Calculated properties

## Sc2InS4 (C2/m)
r²SCAN results
Debye mean of the sound speeds: 3.11 km/s
highest sound speed in any direction: 6.10 km/s
lowest sound speed in any direction: 2.19 km/s
acoustic impedance of a polycrystal: 15.5 MRayl
least lattice thermal conductivity at 300 K by Cahill's model: 0.66 W/(m K)

## Li₄Ag₂BiSb (P-4m2, no. 115), (1 0 1) slab
r²SCAN+rVV10 results
surface energy: 0.61 J/m²

## MgBeTe₂ (P-4m2, no. 115)
r²SCAN+rVV10 results
net magnetic moment: 0.00 μB per atom

## Li₂Cu₅S₅ (C2, no. 5), (1 1 -2) slab
GGA-PBEsol results
surface energy: 0.44 J/m²

## PaPtGa (F-43m)
r²SCAN results
bulk modulus: 138 GPa

## Li₂MgSe₂ (P-3m1, no. 164), bands: hse06, direction: fastest, kelvin: 300, field: 100, length: 50
ensemble Monte Carlo (on r²SCAN's valleys corrected by HSE06) results
remark: with couplings borrowed from higher states
maximum drift velocity of electrons: 1.34 10⁷ cm/s
field at which electrons reach 90% of their maximum velocity: 160 kV/cm
field at the electrons' peak velocity: 230 kV/cm
fall of the electrons' velocity between the field of its maximum and twice that field: 24 %
drift velocity of electrons at 100 kV/cm: 0.86 10⁷ cm/s
mean energy of electrons at 100 kV/cm: 0.058 eV

## ScMg9N2 (R3m)
r²SCAN results
resistivity at 300 K: 10.9 μΩ cm

## Ti₂NbAg₄Au₂In (P4/mmm, no. 123), (0 0 1) slab, same orientation, cut at a different position
r²SCAN results
surface energy: 0.88 J/m²

## α-molybdenum trioxide (Pnma, no. 62)
r²SCAN+rVV10 results
bulk modulus: 61 GPa

## LaIrB (P2₁/c, no. 14)
GGA-PBEsol results
bulk modulus: 119 GPa

## CuPdAl2O4 (R-3m), (10-14) surface
r²SCAN results
work function: 4.87 eV

## Be₅Si₃ (P6₃/mmc, no. 194)
GGA-PBEsol results
formation energy: 0.33 eV per atom

## strontium metatantalate (SrTa₂O₆) (Pnma, no. 62), (0 1 0) slab
r²SCAN results
surface energy: 1.06 J/m²

## ScCoB₄ (Cmmm, no. 65)
r²SCAN results
formation energy: -0.65 eV per atom

## NbMo₆N₄ (C2/m, no. 12), (2 0 -3) slab
r²SCAN results
work function: 3.68 eV

## ordered Hg₀.₅Cd₀.₂₅Zn₀.₂₅Br₂ (R3m, no. 160)
r²SCAN+rVV10 results
volume: 28.1 Å³ per atom